In the lab, InAs (F-43m) shows a shear modulus of 28 GPa and a Young's modulus of 76 GPa (polycrystal).
Task: estimate the DFT (PBEsol) result for wurtzite InAs in P63mc (remark: doubtful).
Answer: G$_{Hill}$ 24.10 GPa, Hill Young's modulus E$_H$ 63.15 GPa, stiffness matrix element C11 89.26 GPa, stiffness matrix element C12 44.94 GPa, stiffness matrix element C13 30.40 GPa and stiffness matrix element C33 108.5 GPa

Q: What does PET-OMat-S (machine-learned potential) give for zinc germanium nitride in R3m?
A: The G$_{Hill}$ is 78.09 GPa, the Hill Young's modulus E$_H$ is 198.0 GPa, the stiffness matrix element C11 is 265.7 GPa, the stiffness matrix element C12 is 95.63 GPa, the stiffness matrix element C13 is 66.73 GPa and the stiffness matrix element C33 is 288.0 GPa.

Q: What does PET-OMat-S (machine-learned potential) give for AgCu4Al5 in C2/m?
A: The G$_{Hill}$ is 52.29 GPa and the Hill Young's modulus E$_H$ is 133.8 GPa.

Q: What does DFT (PBE) give for Al$_2$NP in P3m1?
A: The G$_{Hill}$ is 56.18 GPa, the Hill Young's modulus E$_H$ is 144.2 GPa, the stiffness matrix element C11 is 177.9 GPa, the stiffness matrix element C12 is 77.59 GPa, the stiffness matrix element C13 is 62.05 GPa and the stiffness matrix element C33 is 247.2 GPa.

Task: estimate the PBE+U+D4 result for Rb2AuCuO2 in C2/m.
Answer: G$_{Hill}$ 7.37 GPa, Hill Young's modulus E$_H$ 19.79 GPa, Poisson's ratio (Hill) 0.342, aggregate compressional wave velocity V$_P$ 2.487 km/s and v$_t$ (polycrystal) 1.218 km/s

Task: estimate the PET-OMat-S (machine-learned potential) result for Au$_3$Ni$_3$Sn$_2$ in Pm.
Answer: G$_{Hill}$ 23.09 GPa, Hill Young's modulus E$_H$ 64.94 GPa, Poisson's ratio (Hill) 0.406, aggregate compressional wave velocity V$_P$ 3.381 km/s, v$_t$ (polycrystal) 1.342 km/s and Debye temperature from elastic constants 178.7 K

Q: What does PET-OMat-S (machine-learned potential) give for YSc2InN4 in I-4m2?
A: The G$_{Hill}$ is 112.3 GPa, the Hill Young's modulus E$_H$ is 275.0 GPa, the stiffness matrix element C11 is 293.5 GPa, the stiffness matrix element C12 is 96.52 GPa, the stiffness matrix element C13 is 104.6 GPa and the stiffness matrix element C33 is 298.0 GPa.

Task: estimate the PET-OMat-S (machine-learned potential) result for Si$_9$Sn in I$\bar{4}$.
Answer: G$_{Hill}$ 53.59 GPa, Hill Young's modulus E$_H$ 131.4 GPa, stiffness matrix element C11 141.6 GPa, stiffness matrix element C12 43.76 GPa, stiffness matrix element C13 53.28 GPa and stiffness matrix element C33 134.3 GPa

Q: What does SevenNet-l3i5 (machine-learned potential) give for C$_4$Hf$_3$NZr$_2$ in R3m?
A: The G$_{Hill}$ is 147.8 GPa, the Hill Young's modulus E$_H$ is 365.7 GPa, the stiffness matrix element C11 is 427.7 GPa, the stiffness matrix element C12 is 134.4 GPa, the stiffness matrix element C13 is 138.6 GPa and the stiffness matrix element C33 is 411.7 GPa.

Task: estimate the PET-OMAD-S (machine-learned potential) result for AlInN$_3$Sc in P3m1 (ordered P3m1 structure with 25% unlike-atom pairs).
Answer: G$_{Hill}$ 123.3 GPa, Hill Young's modulus E$_H$ 307.3 GPa, maximum zone-centre phonon frequency ω$_{max}$ of the modelled cell 678.1 cm-1, energy difference ΔE with respect to the P$\bar{3}$m1 arrangement having 33% dissimilar-atom pairs -3.073 meV/atom, Poisson's ratio (Hill) 0.246 and aggregate compressional wave velocity V$_P$ 7.849 km/s

Q: What does DFT (PBEsol) give for CdS$_2$Zn in P$\bar{4}$m2 (in the CdZnSe$_2$ lattice)?
A: The G$_{Hill}$ is 24.60 GPa, the Hill Young's modulus E$_H$ is 59.73 GPa, the stiffness matrix element C11 is 71.18 GPa, the stiffness matrix element C12 is 8.35 GPa and the stiffness matrix element C13 is 23.76 GPa.

Task: estimate the MACE-MPA-0 (machine-learned potential) result for Cu$_2$GaInO$_4$ in P$\bar{3}$m1.
Answer: G$_{Hill}$ 43.82 GPa, Hill Young's modulus E$_H$ 118.1 GPa, stiffness matrix element C11 176.9 GPa, stiffness matrix element C12 83.61 GPa, stiffness matrix element C13 87.25 GPa and stiffness matrix element C33 336.9 GPa